compound; space group; case; theory; remark; result
tetragonal TaP; I41md; Hf_Ta, 1/18 substitution; DFT-HSE06; -; calculated gap between filled and empty levels 0.000 eV
HfPt2S3Se3; P3m1; Br substituting for S (site 1 of 3), 1 in 12; r2SCAN+D3(BJ); -; calculated gap between filled and empty levels 0.000 eV
orthorhombic Ti2Pd2InSb; Fdd2; neutral V_Ti, simulation box of 24 atoms; HISS; -; calculated gap between filled and empty levels 0.000 eV
cubic Ta3Al2C; P4132; -; SCAN+rVV10; -; calculated gap between filled and empty levels 0.000 eV
Ge2VF8; C2/m; -; r2SCAN+D3(BJ); -; calculated gap between filled and empty levels 1.253 eV
In3TiGa5Sb9; P1; close pair; optPBE-vdW; doubtful: the moment doesn't fit the electron count, so bands are partly filled on this k-mesh; calculated gap between filled and empty levels 0.000 eV
Rb2KAg3Sb2; R-3m; neutral K-on-Ag antisite, 32-atom cell; DFT (LDA); -; calculated gap between filled and empty levels 0.177 eV
monoclinic Ge7Si9; Cm; P_Si (site 7 of 9), 5.56% P-doped; GFN1-xTB (tight binding); -; calculated gap between filled and empty levels 0.000 eV
InGa3P2As2; R3m; Sn substituting for As (site 1 of 4), 1 in 12; DFT-PBEsol; -; calculated gap between filled and empty levels 0.000 eV
Ag2GeTe3; Cc; -; MS-B86bl; -; calculated gap between filled and empty levels 0.089 eV
monoclinic HfSe3; P21/m; Co_Se (site 1 of 3), 1/24 substitution; DFT-HSE06; -; "calculated gap between filled and empty levels 0.000 eV; net spin moment of the cell 3 μB; largest spin moment on one atom 1.947 μB"
Na3Ba3PBi2; P31m; neutral P interstitial, 27-atom cell; DFT-HSE06; -; "calculated gap between filled and empty levels 0.351 eV; net spin moment of the cell 1 μB; largest spin moment on one atom 0.190 μB"
orthorhombic GeSi7; Pmn21; neutral Si_i, simulation box of 32 atoms; r2SCANh; doubtful; calculated gap between filled and empty levels 0.102 eV
monoclinic Ga7N4P3; Cm; -; DFT-HSE06; doubtful: the cell isn't fully relaxed; calculated gap between filled and empty levels 0.131 eV
orthorhombic V2O5; Fdd2; neutral v_O (site 3 of 3), simulation box of 28 atoms; DD-PBE0; -; "calculated gap between filled and empty levels 3.313 eV; net spin moment of the cell 2 μB; largest spin moment on one atom 0.994 μB"
trigonal In7GaP6As2; P3m1; Sn_In (site 7 of 7), 1/21 substitution; optB88-vdW; -; calculated gap between filled and empty levels 0.000 eV
orthorhombic Ga8As3Sb5; Amm2; Se_Sb (site 3 of 4), 1/10 substitution; DFT-PBEsol; -; calculated gap between filled and empty levels 0.000 eV
chalcopyrite CdSnAs2; I-42d; Te substituting for Cd, 1 in 8; HSEsol; -; calculated gap between filled and empty levels 0.173 eV
orthorhombic MgPd3O6; Cmmm; Au_Pd (6-fold site), 1/12 substitution; DFT-PBEsol; -; calculated gap between filled and empty levels 0.000 eV
cubic Mg6SiO8; Fm-3m; Au_Mg, 1/12 substitution; DFT-r2SCAN; -; calculated gap between filled and empty levels 0.000 eV
Li2CuO2; C2/m; Ni substituting for Li, 1 in 12; DFT-HSE06; -; "calculated gap between filled and empty levels 0.538 eV; net spin moment of the cell 7 μB; largest spin moment on one atom 1.188 μB"
tetragonal CsCdCl2Br; P4/mmm; Se_Cl, 1/12 substitution; DFT-HSE06; -; "calculated gap between filled and empty levels 1.738 eV; net spin moment of the cell 1 μB; largest spin moment on one atom 0.535 μB"
MgB4; Pnma; Sb substituting for Mg, 12.5% Sb; DFT-PBEsol; -; calculated gap between filled and empty levels 0.000 eV
TiS3; P21/m; -; DFT (LDA); -; calculated gap between filled and empty levels 0.141 eV
orthorhombic In4Ga4As3Sb5; Pmm2; Sn_Sb (site 2 of 5), 1/10 substitution; r2SCAN+D3(BJ)-ATM; -; calculated gap between filled and empty levels 0.000 eV
In4GaAl3Sb8; P1; neutral Sb vacancy (site 5 of 8), 32-atom cell; OFR2; -; calculated gap between filled and empty levels 0.000 eV
triclinic In5Al2Sb7; P1; neutral Sb_In (site 2 of 3), simulation box of 42 atoms; DFT-PBEsol; -; calculated gap between filled and empty levels 0.019 eV
tetragonal MgGeAs2; I-42d; Co_Ge, 1/10 substitution; r2SCAN+rVV10; -; calculated gap between filled and empty levels 0.000 eV
hexagonal ZnTe; P6422; Ni_Zn, 1/12 substitution; DFT-HSE06; -; "calculated gap between filled and empty levels 0.549 eV; net spin moment of the cell 2 μB; largest spin moment on one atom 1.416 μB"
triclinic TaNb3P4; P1; Hf_Ta, 1/4 substitution; DFT-HSE06; -; calculated gap between filled and empty levels 0.000 eV
triclinic PdSi3P2; P1; Ge_Si (site 6 of 6), 1/18 substitution; DFT (LDA); -; calculated gap between filled and empty levels 0.000 eV
NiBi2F8; -; neutral V_Bi in a sheet, simulation box of 33 atoms; HISS; -; "calculated gap between filled and empty levels 1.678 eV; net spin moment of the cell 7 μB; largest spin moment on one atom 2.343 μB"